Crystal  Space group  System  Method  Remark  Result
As2 Co1 Rh1 Sr1  I-4m2  (100) surface, film thickness 5.9 Å  DFT (PBEsol)  -  near-Fermi-level density of states (DOS, window half-width ≈ 0.2 eV) 0.698 states/eV per atom
Ge1 Hf2  I4/mcm  -  r²SCAN+rVV10  -  near-Fermi-level density of states (DOS, window half-width ≈ 0.4 eV) 0.379 states/eV per atom
Cd4MnSe4Te  I-4  As substituting for Te, 1 in 4  r2SCAN meta-GGA  -  cell parameter a 9.711 Å; c 6.120 Å; mean dopant–neighbour distance over the 4 closest atoms 2.584 Å; volumetric strain based on volume per atom -1.249 %
Hf1 In1 Ir2  I4/mmm  (100) surface, film thickness 6.4 Å  DFT (PBEsol)  -  workfunction 4.36 eV
Zr5CoPb3  P63/mcm  Cu substituting for Co, 1 in 4  DFT-LDA  -  near-Fermi-level density of states (DOS, window half-width ≈ 0.4 eV) 0.886 states/eV per atom
Ni5 Pd1  P-3m1  Ni-site Pt (site 3 of 3), x_Pt = 20%  r2SCAN meta-GGA  -  near-Fermi-level density of states (DOS, window half-width ≈ 0.4 eV) 1.028 states/eV per atom; spin polarization around the Fermi energy -65.46 %; net spin magnetisation per cell 3.551 Bohr magnetons; maximum spin magnetic moment on a single atom 0.896 Bohr magnetons
HgZn2S2Se  R3m  (11-20) surface, 5.9 Å film  HSE06 hybrid DFT  -  electron affinity χ 3.73 eV
Nb1 Ni4 Ti3  I4mm  -  r2SCAN meta-GGA  -  formation energy -0.27 eV atom⁻¹
Al4 Cu1 Ti5  P4/mmm  (101) surface, film thickness 11.1 Å  r2SCAN meta-GGA  -  near-Fermi-level density of states (DOS, window half-width ≈ 0.2 eV) 0.910 states/eV per atom
Np1 Rh3  R-3m  -  PBEsol+SOC  -  magnetization M 0.27 μB per atom
Cu2 Fe1 Pt3  Cmmm  (010) surface, film thickness 11.7 Å  HSE06 hybrid DFT  doubtful: it includes the strain energy of another functional's geometry  E_surf 1.97 J/m2
ScAgTe2  R3m  neutral Sc vacancy, 28-atom cell, from the pure elements  DFT (PBEsol)  -  formation energy E_f 4.34 eV